At the RPBE level, Ta substituting for V in HfVMo2 (space group P2/m) (25% Ta) shows a DOS near E_F (about ±0.4 eV) of 1.001 states/eV per atom. According to LAK, a N atom occupying a C lattice site (3-fold site) in TaSiC2 (space group P6_3mc, hexagonal) (25% N doping) has a DOS near E_F (about ±0.4 eV) of 0.285 states/eV per atom. According to PBEsol, a neutral vacancy in gray As (space group R-3m, rhombohedral) (32-atom supercell) has a DOS near E_F (about ±0.4 eV) of 0.264 states/eV per atom. According to LAK, a neutral missing Si atom (next to 4 Si) in Si4Ge3Sn (space group P3m1, trigonal) (32-atom supercell) has a DOS near E_F (about ±0.4 eV) of 0.169 states/eV per atom. At the PBE+D3(BJ) level, a P atom occupying a S lattice site (next to 1 Nb and 2 Zr) in HfZrNbS6 (space group Cm, monoclinic) (16.7% P doping) shows a DOS near E_F (about ±0.4 eV) of 0.181 states/eV per atom. At the r2SCAN level, W3NbS7Se (space group P3m1, trigonal) shows a DOS near E_F (about ±0.4 eV) of 0.200 states/eV per atom. According to PBEsol, NbTi3Si4 (space group Pmmm) has a DOS near E_F (about ±0.4 eV) of 0.614 states/eV per atom. According to PBE, LiCo2O4 (space group P2/m, monoclinic) (remark: doubtful) has a DOS near E_F (about ±0.4 eV) of 0.514 states/eV per atom and a spin polarization around the Fermi energy of -64.51 %. According to WC, Pt2Si (space group Pnma, orthorhombic) has a DOS near E_F (about ±0.4 eV) of 0.149 states/eV per atom. At the r2SCAN+D3(BJ) level, a neutral Se-on-Te antisite in HfSeTe (space group P3m1, trigonal) (27-atom supercell) shows a DOS near E_F (about ±0.4 eV) of 0.113 states/eV per atom. According to PBEsol, Ru5Pt (space group P-6m2) (under +1.5% of biaxial strain in the (0001) plane) has a DOS near E_F (about ±0.4 eV) of 0.980 states/eV per atom. At the LAK level, NiAg2Al3 (space group P4/mmm, tetragonal) shows a DOS near E_F (about ±0.4 eV) of 0.238 states/eV per atom. According to LDA (VWN), a substitutional Au impurity in Ru (space group Fm-3m, cubic) (substituted fraction x = 1/27) has a DOS near E_F (about ±0.4 eV) of 0.987 states/eV per atom. At the PBE level, Fe substituting for Mo in Mo (space group Im-3m) (6.25% Fe) shows a DOS near E_F (about ±0.4 eV) of 0.704 states/eV per atom, a spin polarization around the Fermi energy of 8.85 %, a total spin moment m_s of the cell of 2.454 μ_B and a maximum local spin moment of 2.299 μ_B. At the PBEsol level, a neutral missing Pt atom (site 1 of 2) in LaYPt4Si4 (space group Cmmm, orthorhombic) (30-atom supercell) shows a DOS near E_F (about ±0.4 eV) of 0.404 states/eV per atom. According to vdW-DF-C09, a neutral Co interstitial in HfCoSi (space group Imm2) (under -0.75% of biaxial strain in the (110) plane (on the ordered crystal's own axes), 24-atom cell) (remark: doubtful) has a DOS near E_F (about ±0.4 eV) of 0.770 states/eV per atom. At the PBE+D3(BJ) level, an Al atom occupying a Mo lattice site (site 2 of 2) in NbWMo2Se8 (space group P3m1, trigonal) (25% Al doping) shows a DOS near E_F (about ±0.4 eV) of 0.284 states/eV per atom. According to r2SCAN, TaNb5N6 (space group Cm, monoclinic) has a DOS near E_F (about ±0.4 eV) of 0.187 states/eV per atom. At the PBE level, hcp Cu shows a DOS near E_F (about ±0.4 eV) of 0.315 states/eV per atom. At the PW91 level, PdSe2 (space group Pa-3) shows a DOS near E_F (about ±0.4 eV) of 0.556 states/eV per atom. At the r2SCAN level, Nb3SnS8 (space group Imm2, orthorhombic) (remark: doubtful) shows a DOS near E_F (about ±0.4 eV) of 0.529 states/eV per atom. At the PBEsol level, TaNbAsP (space group Imm2, orthorhombic) shows a DOS near E_F (about ±0.4 eV) of 0.238 states/eV per atom. According to r2SCAN, Sn substituting for Zr in Hf2Zr2CN3 (space group R-3m) (1 in 8) has a DOS near E_F (about ±0.4 eV) of 0.269 states/eV per atom. According to PBE, RuRhAgAl (space group F-43m, cubic) has a DOS near E_F (about ±0.4 eV) of 1.124 states/eV per atom.